Compound & Symmetry & Theory & Vibrational Helmholtz free energy at 50 K [meV atom⁻¹] & Vibrational Helmholtz free energy at 100 K [meV atom⁻¹] & Vibrational Helmholtz free energy at 200 K [meV atom⁻¹] & Vibrational Helmholtz free energy at 298 K [meV atom⁻¹] & Vibrational Helmholtz free energy at 600 K [meV atom⁻¹] & Vibrational Helmholtz free energy at 1000 K [meV atom⁻¹] \\
\hline
ordered Ba$_{0.5}$Sr$_{0.5}$As & P$\bar{6}$2m & r2SCAN+rVV10 & 20 & 14 & -13 & -52 & -215 & -490 \\
Tl$_{2}$MnGeTe$_{4}$ & I$\bar{4}$2m & r2SCAN+rVV10 & 15 & 4 & -31 & -79 & -269 & -580 \\
K$_{2}$(OH)Br & P2$_{1}$/m & r2SCAN & 79 & 74 & 54 & 24 & -107 & -336 \\
Mg2SeS & P-4m2 & r2SCAN & 40 & 37 & 22 & -3 & -121 & -335 \\
Cu2SnS3 & Cmc21 & r2SCAN & 34 & 30 & 11 & -18 & -151 & -385 \\
monoclinic libethenite (Cu$_{2}$(PO$_{4}$)(OH)) & - & r2SCAN & 107 & 106 & 97 & 83 & 8 & -143 \\
BaYSi$_{4}$N$_{7}$ & P6$_{3}$mc & r2SCAN & 93 & 93 & 87 & 76 & 11 & -127 \\
Ca10V3O12(PO4)3F2 & P-6 & r2SCAN & 74 & 73 & 63 & 46 & -40 & -208 \\
SrTiO$_{3}$ & P2$_{1}$/m & r2SCAN & 65 & 63 & 52 & 34 & -58 & -235 \\
Nb2Se & C2/m & r2SCAN & 32 & 29 & 12 & -16 & -145 & -374 \\
FeAlO(PO4) & P21/c & r2SCAN+U & 91 & 90 & 83 & 70 & -2 & -148 \\
Y$_{2}$CoGeO$_{6}$ & P2$_{1}$/c & r2SCAN+U & 65 & 64 & 56 & 40 & -44 & -211 \\